| Compound | Symmetry | Theory | Compression modulus [GPa] | experimental value |
|---|---|---|---|---|
| MnVSiO4 | Pnma | r2SCAN+U | 136 | - |
| Ti2VFe3Ge3 | Pnma | r2SCAN | 134 | - |
| Mn2Al3Si2 | I4/mmm | r2SCAN | 166 | - |
| K2Si2O5·10H2O | C2 | r2SCAN+rVV10 | 33 | - |
| Ni3CuGe3Si | Pm | r2SCAN+rVV10 | 139 | - |
| NdMn2Ge2 | I4/mmm | r2SCAN | 83 | - |
| MgBe10C4N2 | R-3m | r2SCAN | 201 | - |
| germanium(IV) sulfide | Cmcm | r2SCAN | 55 | GeS2 (amorphous): bulk modulus 13.5 GPa |